Calculated properties

[PBEsol] hydroxylated α-cristobalite SiO2(101) (single silanols, 4.9 OH/nm²), band of the skeletal bend at CH bonded to two C and Hf (mixed with the bend of CH bonded to two C and Hf; skeletal bend at Hf bonded to five C, N and two O; the higher in wavenumber of 2 such; 2 modes per cell) at the reacting site before the step O-Hf(C5H5)(NMe2)(OH)* + H2O → O-Hf(C5H5)(OH)2* + HNMe2 (earlier: HfCp(NMe2)3 binds at O-H and loses NMe2 as HNMe2, then H2O replaces the grafted group's NMe2 with OH, releasing HNMe2), simulation cell of 1.6 nm² (remark: such values missed their lab check in r2SCAN+rVV10): harmonic wavenumber (intensity-weighted mean) = 830 cm-1
[PBEsol at r2SCAN's lattice] GaAs (gallium monoarsenide), (H_i–B_Ga) defect complex, charge +1, Cs symmetry, local vibrational mode: the 2nd highest of 6, shared by the defect's B and H (remark: the structure may be metastable in r2SCAN): harmonic wavenumber (64-site cell, one k-point) = 583 cm-1
[PBEsol] amorphous InGaZnO4 with 6.9 OH per nm², band of the Ga-O stretch of OH bonded to Ga (one mode per cell) at the reacting site after the step O-SiH2(NHtBu)* + H2O → O-SiH2(OH)* + tBuNH2 (earlier: SiH2(NHtBu)2 binds at O-H and loses NHtBu as tBuNH2), 1.2 nm² cell (remark: such values missed their lab check in r2SCAN+rVV10; one small patch, and a learned potential made the glass; the product may have lower forms): harmonic wavenumber = 599 cm-1
[PBEsol] hydroxylated α-Al2O3(0001) (15.3 bridging OH/nm²), band of the rock of CH3 bonded to O (4 modes per cell) at the reacting site after the step O-H* + SiPh(OMe)3 → O-SiPh(OMe)2* + MeOH, simulation cell of 1.4 nm² (remark: such values missed their lab check in r2SCAN+rVV10; the product may have lower forms): harmonic wavenumber (intensity-weighted mean) = 1158 cm-1
[r2SCAN+rVV10] H-passivated Si(100)-2×1 surface made up of H–Si–Si–H dimers, band of the antisymmetric C-H stretch of CH3 bonded to N (the lower in wavenumber of 2 such; 2 modes per cell) at the reacting site after the step Si-H* + Mo(NtBu)2(NMe2)2 → Si-Mo(NtBu)2(NMe2)* + HNMe2, simulation cell of 1.2 nm² (remark: the product may have lower forms): harmonic wavenumber (intensity-weighted mean) = 3014 cm-1, anharmonic wavenumber (Morse estimate) = 2883 cm-1, harmonic wavenumber with D in place of H = 2230 cm-1
[PBEsol at r2SCAN's lattice] wurtzite GaN in P63mc, B on Ga's site next to O on N's site, charge +1, Cs symmetry, local vibrational mode: the 3rd highest of 10, mostly of atoms other than the defect's B and O: harmonic wavenumber = 785 cm-1
[r2SCAN+rVV10] β-Si3N4(0001) with 6.0 NH2/nm² and 6.0 NH/nm², band of the scissor of NH2 bonded to Si (mixed with the scissor of NH2 bonded to Hf; 3 modes per cell) at the reacting site before the step N-H* + N-Hf(NH2)3* → (N)2Hf(NH2)2* + NH3 (earlier: HfCl4 binds at N-H and loses Cl as HCl, then NH3 replaces the grafted group's Cl with NH2, releasing HCl (three times)), simulation cell of 1.5 nm² (remark: such values missed their lab check in r2SCAN+rVV10): harmonic wavenumber (intensity-weighted mean) = 1577 cm-1, harmonic wavenumber with D in place of H = 1173 cm-1
[PBEsol] Ge(100)-(2×1), with one SH and one H on each dimer, and every SH on the same side of the row, band of the Ge-S stretch of SH bonded to Ge (2 modes per cell) at the reacting site after the step S-H* + Hf(NMe2)4 → S-Hf(NMe2)3* + HNMe2, 1.3 nm² cell (remark: the product may have lower forms): harmonic wavenumber (intensity-weighted mean) = 364 cm-1
[rev-vdW-DF2] uncovered (0001) face of ruthenium, band of the rock of CH3 bonded to C (the 3rd highest in wavenumber of 4 such; 2 modes per cell) at the reacting site after the step ZnEt2 → ZnEt* + Et*, simulation cell of 1.0 nm² (remark: such values missed their lab check in r2SCAN+rVV10; the product may have lower forms): harmonic wavenumber (intensity-weighted mean) = 971 cm-1
[r2SCAN] ZnO (zinc monoxide), (Si_Zn–Ag_Zn) defect complex, charge +2, C1 symmetry, local vibrational mode: the 3rd highest of 4 (remark: its lab check passed, but had no case like this): harmonic wavenumber = 813 cm-1, harmonic wavenumber (³⁰Si in place of ²⁸Si at the defect's Si) = 801 cm-1
[r2SCAN+rVV10] bare Al(111), band of the symmetric C-H stretch of CH3 bonded to N (mixed with the antisymmetric C-H stretch of CH3 bonded to N; 8 modes per cell) at the reacting site after the step Hf(NMe2)4 → Hf(NMe2)3* + NMe2*, 1.1 nm² cell (remark: such values missed their lab check in r2SCAN+rVV10; the product may have lower forms): harmonic wavenumber (intensity-weighted mean) = 2924 cm-1, anharmonic wavenumber (Morse estimate) = 2790 cm-1, harmonic wavenumber with D in place of H = 2099 cm-1
[r2SCAN+rVV10] W(110)-(2×1)-O with O in threefold hollows at half-monolayer coverage, band of the Hf-Cl stretch of Cl bonded to Hf and W (mixed with the W-O stretch of O bonded to Hf and two W; one mode per cell) at the reacting site after the step HfCl4 → HfCl3* + Cl*, simulation cell of 1.1 nm² (remark: such values missed their lab check in r2SCAN+rVV10; the product may have lower forms): harmonic wavenumber = 308 cm-1